First-principles data

We ran r2SCAN+rVV10 on GeTeSe (P1) and found that its electron mass (at 10° from a) is 0.53 m_e, its electron mass (at 11° from b) is 0.85 m_e and its electron mass (at 10° from the normal to the ab plane) is 2.1 m_e.
When MnNaBrF2 (P21/m) is calculated with r2SCAN+U, the electron mass (along b) is 0.41 m_e, the electron mass (at 4° from [10−1]) is 0.43 m_e and the electron mass (at 16° from [101]) is 0.44 m_e.